At the DFT (r2SCAN) level, the (0001) surface plane of CuSbSr [P6₃/mmc, hexagonal] (slab: large) shows a meta-GGA (r2SCAN) adsorption energy for *H of -0.67 eV.
At the DFT (r2SCAN) level, PdPt₂Sb₂ [R3̄m, rhombohedral] (slab: large) shows a meta-GGA (r2SCAN) adsorption energy for *H of -0.32 eV, a meta-GGA (r2SCAN) adsorption energy for *S of -0.57 eV and a hydrogen adsorption energy minus sulfur adsorption energy with the r2SCAN meta-GGA functional of 0.25 eV.
According to DFT (r2SCAN), the (103) surface plane of Co₂Ge₂Nd [I4/mmm, tetragonal] (slab: large) has a meta-GGA (r2SCAN) adsorption energy for *H of -0.13 eV, a meta-GGA (r2SCAN) adsorption energy for *S of -1.55 eV and a hydrogen adsorption energy minus sulfur adsorption energy with the r2SCAN meta-GGA functional of 1.42 eV.
At the DFT (r2SCAN) level, the (110) surface plane of TaTc [Pm3̄m, cubic] shows a meta-GGA (r2SCAN) adsorption energy for *H of -0.98 eV, an OH adsorption energy (r2SCAN) of -1.818 eV and a difference in adsorption energy (H minus OH) at the r2SCAN level of 0.84 eV.
At the DFT (r2SCAN) level, the (110) surface plane of Mn₃Ta [Fm3̄m, cubic] (slab: large) shows a meta-GGA (r2SCAN) adsorption energy for *H of -0.752 eV, a CO adsorption energy (r2SCAN) of -2.18 eV and a difference in adsorption energy (H minus CO) at the r2SCAN level of 1.43 eV.
At the DFT (r2SCAN) level, the (100) surface plane of rutile O₂Ta shows a meta-GGA (r2SCAN) adsorption energy for *H of -0.22 eV.
At the DFT (r2SCAN) level, the (001) surface plane of Pt₃Ru [P4/mmm, tetragonal] (slab: large) shows a meta-GGA (r2SCAN) adsorption energy for *H of -0.64 eV, a meta-GGA (r2SCAN) adsorption energy for *S of -2.173 eV and a hydrogen adsorption energy minus sulfur adsorption energy with the r2SCAN meta-GGA functional of 1.53 eV.
At the DFT (r2SCAN) level, the (110) surface plane of NbSnTi₂ [Cmcm, orthorhombic] shows a meta-GGA (r2SCAN) adsorption energy for *H of -1.194 eV.
According to DFT (r2SCAN), the (130) surface plane of BiNZr₃ [Cmcm, orthorhombic] has a meta-GGA (r2SCAN) adsorption energy for *H of -1.34 eV, a meta-GGA (r2SCAN) adsorption energy for *S of -3.57 eV and a hydrogen adsorption energy minus sulfur adsorption energy with the r2SCAN meta-GGA functional of 2.23 eV.
According to DFT (r2SCAN), monoclinic Ni₃Ta has a meta-GGA (r2SCAN) adsorption energy for *H of -0.78 eV, an OH adsorption energy (r2SCAN) of -1.376 eV and a difference in adsorption energy (H minus OH) at the r2SCAN level of 0.59 eV.
According to DFT (r2SCAN), Ga₉Ho₃Pt₂ [Immm, orthorhombic] (remark: −0.58 eV on another face) has a meta-GGA (r2SCAN) adsorption energy for *H of -0.36 eV.
According to DFT (r2SCAN), the (001) surface plane of perovskite ErNiO₃ [Pnma, orthorhombic] (slab: large) has a meta-GGA (r2SCAN) adsorption energy for *H of -2.756 eV.
According to DFT (r2SCAN), the (20-21) surface of LaCo3Ga2 [P6/mmm] has a meta-GGA (r2SCAN) adsorption energy for *H of -0.87 eV, a meta-GGA (r2SCAN) adsorption energy for *N of -1.24 eV and a hydrogen adsorption energy minus nitrogen adsorption energy with the r2SCAN meta-GGA functional of 0.37 eV.
At the DFT (r2SCAN) level, the (101) surface of Pt3Ge [I4/mcm] shows a meta-GGA (r2SCAN) adsorption energy for *H of -0.61 eV, a meta-GGA (r2SCAN) adsorption energy for *O of 1.24 eV and a hydrogen adsorption energy minus oxygen adsorption energy with the r2SCAN meta-GGA functional of -1.86 eV.
At the DFT (r2SCAN) level, the (001) surface of Nb2S3 [P21/m] (slab: large) shows a meta-GGA (r2SCAN) adsorption energy for *H of -0.24 eV.
At the DFT (r2SCAN) level, the (112) surface plane of GaMnNi₂ [I4/mmm, tetragonal] shows a meta-GGA (r2SCAN) adsorption energy for *H of -0.80 eV, a meta-GGA (r2SCAN) adsorption energy for *O of -0.38 eV and a hydrogen adsorption energy minus oxygen adsorption energy with the r2SCAN meta-GGA functional of -0.42 eV.
At the DFT (r2SCAN) level, the (0001) surface of Pt3Au [R-3m] shows a meta-GGA (r2SCAN) adsorption energy for *H of -0.58 eV, a meta-GGA (r2SCAN) adsorption energy for *S of -2.097 eV and a hydrogen adsorption energy minus sulfur adsorption energy with the r2SCAN meta-GGA functional of 1.51 eV.
According to DFT (r2SCAN), GaSn₂Ta₅ [I4/mcm, tetragonal] (remark: −0.89 eV on another face) has a meta-GGA (r2SCAN) adsorption energy for *H of -1.392 eV.
According to DFT (r2SCAN), the (0001) surface plane of Ba₃O₉Ru₂Zn [P6₃/mmc, hexagonal] has a meta-GGA (r2SCAN) adsorption energy for *H of -0.93 eV.
According to DFT (r2SCAN), the (130) surface plane of OZnZr₃ [Cmcm, orthorhombic] has a meta-GGA (r2SCAN) adsorption energy for *H of -1.23 eV.
According to DFT (r2SCAN), the (0001) surface of Mn4FeGe3 [P-31m] has a meta-GGA (r2SCAN) adsorption energy for *H of -0.53 eV, a meta-GGA (r2SCAN) adsorption energy for *O of -0.48 eV and a hydrogen adsorption energy minus oxygen adsorption energy with the r2SCAN meta-GGA functional of -0.05 eV.
According to DFT (r2SCAN), the (110) surface plane of FeMn₂Si [F4̄3m, cubic] has a meta-GGA (r2SCAN) adsorption energy for *H of -0.88 eV, a meta-GGA (r2SCAN) adsorption energy for *N of -1.10 eV and a hydrogen adsorption energy minus nitrogen adsorption energy with the r2SCAN meta-GGA functional of 0.22 eV.
According to DFT (r2SCAN), the (001) surface of Ba7In3O2 [I4/mmm] has a meta-GGA (r2SCAN) adsorption energy for *H of -0.39 eV, a NH₂ adsorption energy (r2SCAN) of -0.25 eV and a difference in adsorption energy (H minus NH₂) at the r2SCAN level of -0.15 eV.
According to DFT (r2SCAN), the (112̄0) surface plane of CoGa₂Hf₆ [P6̄2m, hexagonal] has a meta-GGA (r2SCAN) adsorption energy for *H of -1.33 eV.
At the DFT (r2SCAN) level, the (001) surface plane of BPd₅ [C2/m, monoclinic] (slab: large) shows a meta-GGA (r2SCAN) adsorption energy for *H of -0.47 eV, a meta-GGA (r2SCAN) adsorption energy for *O of 1.37 eV and a hydrogen adsorption energy minus oxygen adsorption energy with the r2SCAN meta-GGA functional of -1.83 eV.
At the DFT (r2SCAN) level, the (001) surface plane of As₂CaNi [Cmcm, orthorhombic] shows a meta-GGA (r2SCAN) adsorption energy for *H of 0.046 eV, a CO adsorption energy (r2SCAN) of -1.21 eV and a difference in adsorption energy (H minus CO) at the r2SCAN level of 1.25 eV.
At the DFT (r2SCAN) level, C₅Zr₈ [R3̄m, rhombohedral] (remark: −1.22 eV on another face) shows a meta-GGA (r2SCAN) adsorption energy for *H of -1.52 eV.
At the DFT (r2SCAN) level, the (112̄0) surface plane of zeta-Cu₁₀Sb₃ shows a meta-GGA (r2SCAN) adsorption energy for *H of -0.425 eV.
According to DFT (r2SCAN), the (100) surface plane of Bi₃Pt₂Sb [P2₁, monoclinic] has a meta-GGA (r2SCAN) adsorption energy for *H of -0.07 eV, a meta-GGA (r2SCAN) adsorption energy for *S of -0.04 eV and a hydrogen adsorption energy minus sulfur adsorption energy with the r2SCAN meta-GGA functional of -0.03 eV.
At the DFT (r2SCAN) level, the (10-13) surface of Ti2CrB6 [P6/mmm] (slab: large) shows a meta-GGA (r2SCAN) adsorption energy for *H of -0.92 eV, a meta-GGA (r2SCAN) adsorption energy for *Cl of -1.77 eV and a hydrogen adsorption energy minus chlorine adsorption energy with the r2SCAN meta-GGA functional of 0.86 eV.
At the DFT (r2SCAN) level, the (201̄) surface plane of Cr₂Te₄V [C2/m, monoclinic] shows a meta-GGA (r2SCAN) adsorption energy for *H of 0.60 eV, an OH adsorption energy (r2SCAN) of 0.116 eV and a difference in adsorption energy (H minus OH) at the r2SCAN level of 0.48 eV.
According to DFT (r2SCAN), the (131) surface of Ti6C5 [C2/m] (slab: large) has a meta-GGA (r2SCAN) adsorption energy for *H of -1.216 eV.